First-principles data

At the MACE-MPA-0 (machine-learned potential) level, V2Co2Se3S3 (Pm) (superlattice period 1 + 1) shows a Debye temperature from elastic wave velocities of 337.4 K. At the rev-vdW-DF2 level, 3R-NbS2 (R3m) shows a density of states within about 0.4 eV of the Fermi energy of 0.721 states/eV per atom. At the MEAM (force field) level, Ni4Fe (I4/m) shows a volume per atom of 11.2 Å3/atom. According to PET-MAD-S 1.6 (machine-learned potential), AlHf2 (Cmcm) has a volume per atom of 19.8 Å3/atom. At the PBEsol level, CoInSn (P4/nbm) (2 + 2 superlattice) shows a Debye temperature from elastic wave velocities of 304.6 K. According to r2SCAN, ZnNi2Fe2Ta (P-4m2) (superlattice period 2 + 2) has a calculated VBM–CBM gap of 0.00 eV. According to HSE06, Pd3Co (I4/mmm) has a magnetic moment of 0.78 μB per atom. Experimentally, Pd3Co (phase not stated) has a saturation moment per atom of 0.85 μB (extrapolated to 0 K and infinite field, magnetic induction). At the r2SCAN level, Ti4CO2N (P4/mmm) (1 + 1 superlattice) shows a formation energy per atom of -2.09 eV/atom.